DFT (r2SCAN) run on CrRh2 in Immm, on the lattice of MoRh2 (remark: doubtful) finished: average distance from each atom to its closest neighbor = 2.703 Å, average distance from the Cr site to its 12 nearest neighbors = 2.718 Å
r2SCAN+rVV10 run on tin iodide (SnI2) in P3m1, [0001]–[1-100] shear strain: +3.38% finished: average distance from each atom to its closest neighbor = 3.177 Å, shortest I nearest-neighbour distance = 3.171 Å, maximum distance from I to its first-shell neighbors = 3.195 Å
DFT (r2SCAN) run on YPd2Al in P63/mmc, +1.12% shear strain between [11-20] and [1-100] finished: average distance from each atom to its closest neighbor = 2.686 Å, shortest Al nearest-neighbour distance = 2.596 Å, maximum distance from Al to its first-shell neighbors = 2.623 Å
hybrid DFT (HSE06) run on potassium sodium selenide (K3NaSe2) in P-4m2, in the K3NaTe2 lattice finished: average distance from each atom to its closest neighbor = 3.448 Å, average distance from the Se site to its 8 nearest neighbors = 3.464 Å
DFT (r2SCAN) run on ZnPbAsSb in Cc, on the lattice of ZnSnAsSb finished: average distance from each atom to its closest neighbor = 2.535 Å, average distance from the Pb site to its 4 nearest neighbors = 2.784 Å
DFT (r2SCAN) run on K2LaTlI6 in R3, on the lattice of K2YTlI6 finished: average distance from each atom to its closest neighbor = 3.248 Å, average distance from the La site to its 6 nearest neighbors = 3.172 Å
DFT (r2SCAN) run on V-Sn compound VSn in R-3m, in the SiSn lattice finished: average distance from each atom to its closest neighbor = 2.452 Å, average distance from the V site to its 4 nearest neighbors = 2.556 Å
DFT (r2SCAN) run on Na3AsSe4 in I-42m, in the Na3SbSe4 lattice finished: average distance from each atom to its closest neighbor = 2.569 Å, average distance from the As site to its 4 nearest neighbors = 2.334 Å